Calculated properties

bare NiSi(010), in the setting Pnma, whose b is the shortest axis, surface Ni atom (bonded to 4 Si, and to N and Co of the adsorbate; level with the adsorbate-free surface's top heavy atom) beside intact adsorbed Co(CO)3(NO), coverage 0.89 per nm² by RPBE ΔSCF on r2SCAN+rVV10 geometries (remark: its lab check passed, but had no case like this; the thin slab distorts; the surface is metastable, as it has a lower form; partly dissociated, with a bond stretched by over 18%; its calibration, in a metal, may not carry over; a bond of the surface opens) → Ni 2p3/2 core-level binding energy relative to E_F (calibrated against one experimental peak) 853.07 eV
pristine NiAl (110) facet, surface Ni atom (bonded to H, 6 Al and 4 Ni; 0.1 Å below the adsorbate-free surface's top heavy atom; one of 2 alike) beside reacted H2Se (split into Se (on Al and Ni) and 2 × H (on Ni)), 1.08 nm⁻² coverage by r2SCAN ΔSCF on r2SCAN+rVV10 geometries (remark: its lab check passed, but had no case like this; other products may be lower) → Ni 2p3/2 core-level binding energy relative to E_F (calibrated against one experimental peak) 852.72 eV, Ni 2p3/2 BE shift from the substrate signal -0.15 eV, Ni 2p3/2 initial-state shift vs. the substrate line -0.12 eV, final-state (screening) contribution to the Ni 2p3/2 binding energy shift from the substrate line -0.03 eV